{"compound": "fcc Cu Σ9 (221)[1-10] symmetrical tilt grain boundary with Hf impurity", "system": "Cu substitutional site, 3.4 Å off the boundary plane, 1 solute/0.77 nm²", "method": "r2SCAN", "remark": "this method missed its lab check", "segregation energy from a substitutional site in bulk Cu (negative if bound) [eV]": -0.20}